Al for Si in plane 3 (site 1, with 2 Ge and 2 Si as neighbours) at a contact of amorphous Ti0.50(Si,Ge)0.50 on Si0.5Ge0.5, sample 3 by r2SCAN -> volume added by the dopant -4.49 Å³, energy left once the dopant is taken out 0.0020 eV, volume change left once the dopant is taken out, in size 0.56 Å³
a (11-23) grain boundary in Ru with C in hole 3 by r2SCAN (CP2K, on a learned potential's structure, mesh ang: 28, transmission mesh ang: 130) -> specific resistance 0.595 fΩ m²
Rh Σ9(221) grain boundary with B, O and S at interstitial sites 1, 2 and 3 respectively by r2SCAN -> segregation energy per defect -1.05 eV, boundary energy -1.16 J/m², excess volume 1.39 Å, specific resistance 0.849 fΩ m²
As jump along Si(0)-Si(2+)-O in model B of the SiO2/Si(001) interface (entry 27, with Si-Si distance 2.36 Å and Si-O-Si angle 143°) by HSE06 -> migration barrier 0.3 eV
Si hopping along O-Si⁴⁺-O at a Si(110)/SiO2 interface, model D (around 25: Si-O-Si 141° and 127°) at -0.1% strain by HSE06 (VASP, on a learned potential's structure, mesh: 2) -> energy change in the hop 0.850 eV
O on Re/Ru/Re(0001) (ε = +2%) by the mean of r2SCAN and BEEF-vdW -> O adsorption energy at 1/4 ML -3.67 eV, O adsorption energy from 1/4 to 1/2 ML -3.57 eV, O adsorption energy from 1/2 to 1 ML -3.24 eV, change in work function at 1/4 ML 0.03 eV, upright O vibration at 1/4 ML 513 cm⁻¹, energy of swapping the top two layers under oxygen 0.077 eV/atom
O2/Rh(111) (strain ε = -2%, θO = 3/8 ML, O neighboring the pair) by r2SCAN (our DFT code) -> O2 dissociation barrier 0.41 eV, O2 dissociative adsorption energy -1.82 eV, work function before O2 arrives 6.10 eV
O jump along Si³⁺–(GeH2)_O–Si⁴⁺ at the SiO2/Si(111) interface (model A, across, no. 22, θ(Si–O–Si) = 141°, strain ε = +2.0%) by HSE06 -> formation energy relative to the atom in crystalline Si -0.38 eV, energy change in the hop -0.180 eV
a Σ27(115) grain boundary in Cu with C in hole 2 by r2SCAN -> excess volume 0.531 Å, specific resistance 0.702 fΩ m²
a Σ11(113) grain boundary in Ir with Si for its roomy atom by LDA (VASP, on a learned potential's structure, mesh ang: 32) -> segregation energy per defect -0.25 eV, boundary energy 0.3 J/m²
H diffusion via the O–Si⁴⁺–O path around site 20 (∠Si–O–Si = 144° and 132°) in Si(001)/SiO2 interface model A at a strain of +1.0% by HSE06 -> formation energy relative to the atom in crystalline Si 0.04 eV
substitutional S on Si site 1 (1 Hf and 4 Si neighbors) in layer 1 of the a-Hf0.50Si0.50/Si interface (sample 4) by HSE06 with spin–orbit coupling -> segregation energy from the bulk -1.87 eV, shift of the electron barrier 0.02 eV